Computed values

With optB88-vdW on rev-vdW-DF2 geometries, we obtain for an ordered monolayer of the phosphonic acid C10H6F17O3P (R-PO(OH)2 → RPO3* + H2, R = 1H,1H,2H,2H-perfluorodecyl) on bare Cu(111) substrate (molecular coverage 2.6 nm⁻², 1 per periodic cell) (remark: not checked against measurements; noisy by about 0.05 eV) a work function of the uncoated surface of 5.09 eV.